Calculated properties

Crystal & Case & Theory & Remark & Result \\
\hline
cluster-model (Si10, H-capped, (100)-like) edge SiHF-Si bond under oxidation by H₂O₂ with NH₃ in aqueous solution & +3 explicit H2O, [preassociated etchant] = 1 M, stepwise oxidation & LC-ωPBE-D3(BJ)/SMD//B3LYP-D4 & this method missed its lab check & Gibbs free energy of the reactant complex relative to the separated reactants at 25 °C 25.8 kJ mol⁻¹; Gibbs energy of the addition intermediate at 25 °C measured from the isolated reactants 3.9 kJ mol⁻¹; second transition-state free energy at 25 °C for silicon–oxygen bond formation with hydrogen transfer and cleavage of the Si–Si and O–O bonds, referenced to infinitely separated reactants 42.8 kJ mol⁻¹; Gibbs free energy of the product complex relative to the separated reactants at 25 °C -495.5 kJ mol⁻¹ \\
attack of the HO₂⁻ anion on the Si-N bond of the silicon nitride model cluster Si(OH)₃-NHSi(OH)₃ in aqueous solution, cleaving it with the O-O bond of the anion preserved & 3 added explicit waters, c(etchant) = 1 mol/L, along the associative path & r2SCAN-D4/SMD//B3LYP-D4 & this method missed its lab check & Gibbs free energy of the reactant complex relative to the separated reactants at 25 °C -26.8 kJ mol⁻¹; Gibbs free energy of the first transition state (Si-O bond formation) relative to the separated reactants at 25 °C 14.0 kJ mol⁻¹; relative Gibbs energy of intermediate 1 (adduct, 25 °C, separated reactants = 0) -1.7 kJ mol⁻¹; relative Gibbs energy of TS2 (hydrogen transfer, 25 °C, separated reactants as zero) 14.4 kJ mol⁻¹; Gibbs free energy change from the separated reactants to the second intermediate, an adduct, at 25 °C -13.2 kJ mol⁻¹; TS3 free energy vs. free reactants (Si-N bond rupture, 25 °C) -2.6 kJ mol⁻¹ \\